Calculated properties

Calculations on TeAsI (P63mc) with r2SCAN+D3(BJ) yield a lowest zone-center optical phonon frequency (negative if imaginary) of 19.28 cm-1.

With r2SCAN meta-GGA, we obtain for CdHg3S4 (R3m) (at 0.5 GPa) a lowest zone-center optical phonon frequency (negative if imaginary) of 19.26 cm-1.

Calculations on TiTaRuAl3 (Amm2) with HSE06 hybrid DFT yield a lowest zone-center optical phonon frequency (negative if imaginary) of 96.82 cm-1.

Calculations on Zr2N2Te (P63/mmc) ((0001) biaxial strain, ε = +1%) with r2SCAN meta-GGA yield a lowest zone-center optical phonon frequency (negative if imaginary) of 67.79 cm-1.

Calculations on Ba2Mg2As2O (P63/mmc) with r2SCAN meta-GGA yield a lowest zone-center optical phonon frequency (negative if imaginary) of 44.91 cm-1, an isotropic average of the lattice thermal conductivity tensor at 300 K of 3.788 W/(m·K), a κ_lat ⊥ c at 300 K of 4.126 W/(m·K), a lattice contribution to the c-axis thermal conductivity at 300 K of 3.111 W/(m·K) and an average κ_L at 300 K (isotopically pure) of 3.826 W/(m·K).

Calculations on MgHg3ZnTe5 (R3m) (at 3 GPa) with DFT (PBEsol) yield a lowest zone-center optical phonon frequency (negative if imaginary) of 13.19 cm-1.

Calculations on VSb2 (I4/mcm) ((110) biaxial strain, ε = -3%) with DFT-LDA yield a lowest zone-center optical phonon frequency (negative if imaginary) of 106.9 cm-1.

Calculations on GaAl4N2As3 (R3m) ((0001) biaxial strain, ε = -0.75%) with DFT (PBEsol) yield a lowest zone-center optical phonon frequency (negative if imaginary) of 44.75 cm-1.

With r2SCAN meta-GGA, we obtain for Cd4Hg3S6Se (R3m) (at 1 GPa) a lowest zone-center optical phonon frequency (negative if imaginary) of 13.53 cm-1.

Calculations on YHfIr2Al (I-4m2) (on the lattice of YTiIr2Al) with r2SCAN meta-GGA yield a lowest zone-center optical phonon frequency (negative if imaginary) of 101.7 cm-1.

With MACE-MPA-0 (machine-learned potential), we obtain for BaPdBiO6 (P312) a lowest zone-center optical phonon frequency (negative if imaginary) of 73.24 cm-1.

Calculations on Sc3NiCu2 (Cmmm) (at 8 GPa) with DFT (PBEsol) yield a lowest zone-center optical phonon frequency (negative if imaginary) of 45.95 cm-1.

Calculations on MnGa2Sn6 (P-62m) with DFT (PBEsol) (remark: not the ground state) yield a lowest zone-center optical phonon frequency (negative if imaginary) of 41.41 cm-1.

Calculations on rutile SnO2 (P42/mnm) (uniaxial strain ε = -2% along [001]) with DFT (PBEsol) yield a lowest zone-center optical phonon frequency (negative if imaginary) of 96.89 cm-1.

With r2SCAN meta-GGA, we obtain for In4Te3 (R-3m) a lowest zone-center optical phonon frequency (negative if imaginary) of 45.55 cm-1.

With MACE-MPA-0 (machine-learned potential), we obtain for anti-ThCr2Si2-type Gd2BiO2 (uniaxial strain ε = -0.5% along [001]) a lowest zone-center optical phonon frequency (negative if imaginary) of 50.98 cm-1.